DFT results

## gamma-InSe (#160), C(i)
r²SCAN+rVV10 results
distance from the C atom to its nearest neighbour, Se (charge -1): 1.87 Å